{"formula": "PdNi4Cu3", "sg": "P2/c", "case": "Zn substituting for Cu (site 1 of 2), 1 in 12", "xc": "MACE-MPA-0 (machine-learned potential)", "substitution energy [eV]": -0.61}
{"formula": "MgPt5P", "sg": "P4/mmm", "case": "Pb on the Mg site (Pb_{Mg}), 1 in every 4 substituted", "xc": "DFT (r2SCAN)", "substitution energy [eV]": 2.30}
{"formula": "Sr2MgAu3Al4", "sg": "C222", "case": "Tl on the Al site (Tl_{Al}) (site 1 of 3), 1 in every 12 substituted", "xc": "WC", "remark": "doubtful: it includes the strain energy of another functional's geometry", "substitution energy [eV]": 1.08}
{"formula": "Ba2ScZrO6", "sg": "Fm-3m", "case": "Mo on the Zr site (Mo_{Zr}), 1 in every 4 substituted", "xc": "DFT-PBEsol", "remark": "doubtful", "substitution energy [eV]": -0.28}
{"formula": "B1 NbC", "case": "Al on the Nb site (Al_{Nb}), 1 in every 27 substituted", "xc": "hybrid DFT (HSE06)", "remark": "doubtful", "substitution energy [eV]": 1.75}
{"formula": "CaScTiPt2", "sg": "I-4m2", "case": "Nb on the Sc site (Nb_{Sc}), 1 in every 5 substituted", "xc": "BEEF-vdW", "remark": "doubtful: it includes the strain energy of another functional's geometry", "substitution energy [eV]": 1.38}
{"formula": "InN", "case": "Fe on the In site (Fe_{In}), 1 in every 18 substituted", "xc": "DFT-PBEsol", "substitution energy [eV]": 1.12}
{"formula": "MgZrAuAg", "sg": "F-43m", "case": "Ta on the Zr site (Ta_{Zr}), 1 in every 8 substituted", "xc": "hybrid DFT (HSE06)", "remark": "doubtful: it includes the strain energy of another functional's geometry", "substitution energy [eV]": 1.74}
{"formula": "ordered Sn0.5Ge0.4375Si0.0625", "sg": "P1", "case": "Al on the Sn site (Al_{Sn}) (site 3 of 8), 1 in every 16 substituted", "xc": "vdW-DF-cx", "remark": "doubtful: it includes the strain energy of another functional's geometry", "substitution energy [eV]": -0.09}
{"formula": "V5W4", "sg": "P-3m1", "case": "Nb on the W site (Nb_{W}) (next to 8 V), 1 in every 16 substituted", "xc": "PET-OMAD-S (machine-learned potential)", "substitution energy [eV]": 0.33}
{"formula": "rhombohedral LaAlO3", "case": "W on the Al site (W_{Al}), 1 in every 8 substituted", "xc": "DFT (LDA)", "remark": "doubtful: it includes the strain energy of another functional's geometry", "substitution energy [eV]": 6.49}
{"formula": "In6AlP6As", "sg": "R3m", "case": "Sn on the In site (Sn_{In}) (site 1 of 6), 1 in every 18 substituted", "xc": "DFT (LDA)", "remark": "doubtful: it includes the strain energy of another functional's geometry", "substitution energy [eV]": 0.99}
{"formula": "Na2TlInS4", "sg": "P2/m", "case": "As substituting for S (next to 2 In, 3 Na and 1 Tl), 1 in 16", "xc": "DFT-PBEsol", "substitution energy [eV]": 2.35}
{"formula": "beta-NbPt3", "case": "Bi on the Nb site (Bi_{Nb}) (site 2 of 2), 1 in every 8 substituted", "xc": "PET-OMat-S (machine-learned potential)", "substitution energy [eV]": 2.79}
{"formula": "ScPt6Zn", "sg": "P4/mmm", "case": "Hg on the Zn site (Hg_{Zn}), 1 in every 4 substituted", "xc": "r2SCAN+SOC", "substitution energy [eV]": 1.52}
{"formula": "Zr2NbMo3N6", "sg": "P312", "case": "Sn substituting for Zr (site 1 of 2), 1 in 6", "xc": "DFT (r2SCAN)", "substitution energy [eV]": 5.71}